Simulation summary

Task: estimate the transition-state theory on r2SCAN+rVV10 result for MoO2Cl2 adsorbed on a full inhibitor layer of bis(dimethylamino)dimethylsilane (bound by SiMe2(NMe2)2 + H* → SiC4H12N* + C2H7N; 2.1 per nm²), less one molecule per cell, on a-SiO$_2$ with an OH site density of 4.1 sites/nm² (cell footprint 1.45 nm²) (remark: not checked against measurements; a better pose may have been missed; one patch of a glass that a learned potential made; the reference layer relaxed to a lower form; the slab has a lower form; with estimated vibrations).
Answer: Arrhenius activation energy of molecular desorption (400 °C) 0.70 eV, log10 of the prefactor of molecular desorption in s⁻¹ (400 °C) 17.9, log10 of the rate constant of molecular desorption in s⁻¹ (250 °C) 11.1 and log10 of the rate constant of molecular desorption in s⁻¹ (400 °C) 12.7

Q: What does transition-state theory on optB88-vdW//r2SCAN+rVV10 give for bis(ethylcyclopentadienyl)ruthenium adsorbed on a full inhibitor layer of 2,2,6,6-tetramethyl-3,5-heptanedione (enol) (bound by Hthd → C11H19O2* + ½ H2; 1.3 per nm²) on clean Cu(111) (cell footprint 1.48 nm²) (remark: not checked against measurements; the inhibitors move aside, over an unknown barrier; with estimated vibrations)?
A: The Arrhenius activation energy of molecular desorption (250 °C) is 0.92 eV, the log10 of the rate constant of molecular desorption in s⁻¹ (150 °C) is 7.3, the log10 of the rate constant of molecular desorption in s⁻¹ (250 °C) is 9.4 and the log10 of the rate constant of molecular desorption in s⁻¹ (350 °C) is 10.8.